## α-cristobalite SiO2(101) with 4.9 single silanols per nm², reaction Hf-O-H* + Sn(NMe2)4 → Hf-O-Sn(NMe2)3* + HNMe2 (next cycle's ligand exchange; following O-H* + HfCl4 → O-HfCl3* + HCl and then O-HfCl3* + H2O → O-HfCl2(OH)* + HCl and then O-HfCl2(OH)* + H2O → O-HfCl(OH)2* + HCl and then O-HfCl(OH)2* + H2O → O-Hf(OH)3* + HCl; the grafted Hf is bonded to one O and one OH of the surface), 1.63 nm² cell
r2SCAN+rVV10 results
product-state bond length of the newly formed Sn–O bond: 2.04 Å